Crystal	Functional	Atomic volume [Å³/atom]
chalcopyrite MgSiN2	MACE-MPA-0+D3(BJ) (machine-learned potential)	10.5